DFT results

Task: estimate the HISS+SOC result for Li2CdSnTe3Se (Cm).
Answer: theoretical smallest direct gap 1.652 eV

Task: estimate the r²SCAN0 result for rhombohedral Be2Zn3SSe4 (R3m) (external pressure of 4 GPa).
Answer: theoretical smallest direct gap 4.284 eV

Task: estimate the LDA+U result for rhombohedral Zn3ScAlS6 (R3m).
Answer: theoretical smallest direct gap 1.204 eV

Task: estimate the DFT-HSE06 result for B7N4P3 (I-4m2) (at 3 GPa).
Answer: theoretical smallest direct gap 1.639 eV